Calculated properties

[r²SCAN + SOC] (NH₄)₂Mo₄O₁₃ [P-1]: r2SCAN gap with the coupling = 3.52 eV
[r²SCAN + SOC] Cs₂S [Pnma]: r2SCAN gap with the coupling = 2.87 eV
[r²SCAN + SOC] KTlBeF₆ [P2₁/m]: r2SCAN gap with the coupling = 3.95 eV
[r²SCAN + SOC] RbScCr₂O₈ [Pnma]: r2SCAN gap with the coupling = 2.87 eV
[r²SCAN + SOC] ordered LiHf₀.₅Ti₀.₅RhGe [P-4m2]: r2SCAN gap with the coupling = 1.32 eV
[r²SCAN + SOC] Na₃Sc₂(BO₃)₃ [R-3c]: r2SCAN gap with the coupling = 4.25 eV
[r²SCAN + SOC] CaAgScF₆ [P4₂nm]: r2SCAN gap with the coupling = 3.54 eV
[r²SCAN + SOC] ordered Hf₀.₅Ti₀.₅S₂ [C2/m]: r2SCAN gap with the coupling = 0.55 eV
[r²SCAN + SOC] CsB₃H₈ [Cmcm]: r2SCAN gap with the coupling = 6.38 eV
[r²SCAN + SOC] BaAuTeF [P4/nmm]: r2SCAN gap with the coupling = 0.85 eV
[r²SCAN + SOC] Sr2Ag2ZrS5 [C2/m]: r2SCAN gap with the coupling = 0.61 eV
[r²SCAN + SOC] CaZrTeO6 [P312]: r2SCAN gap with the coupling = 3.45 eV